Calculated properties

Within LDA, polar o-phase ZrO₂ (Pca2_1) doped with Ca on 3.12% of cation sites, with 1.56% of the O sites vacant for charge compensation and a further 3.12% vacant uncompensated (stress-free, one quasi-random Zr31CaO61 cell, uniform polarization reversal with the polar and spacer layers swapping roles) (remark: not checked against measurements; an electronic state is unsure) is found to have a ferroelectric switching barrier of 34.3 meV per formula unit, an energy difference between the reversed and initial states at fixed dopant positions of 25.1 meV per formula unit and a Ps = ΔP/2 along the c axis of 53.2 μC cm⁻².